tetragonal C1 O4 Sn1 (P4/nbm) by r2SCAN (remark: doubtful: it includes the strain energy of another functional's geometry) => energy of formation -1.13 eV/atom
trigonal gallium vanadium carbide GaVC2 (P3m1), +1% biaxial strain in the (0001) plane by PBEsol => volume 12.1 Å³/atom
trigonal ordered Ga0.5Al0.5N (P3m1), +1.5% shear strain between [0001] and [1-100] by HSE06@PBE => calculated band gap 3.85 eV
tetragonal strontium titanium ruthenium oxide Sr2TiRuO6 (P4/mmm) by r2SCAN+rVV10 (remark: doubtful) => net moment 0.20 μB/atom